Computed values

We ran r²SCAN+D3(BJ) on ordered GaTe$_{0.5}$Se$_{0.25}$S$_{0.25}$ (P3m1) (remark: doubtful: it includes the strain energy of another functional's geometry) and found that its ΔE$_{mix}$ vs. P$\bar{6}$m2 Ga$_{2}$TeSe and P$\bar{6}$m2 Ga$_{2}$TeS is 1.716 meV per atom.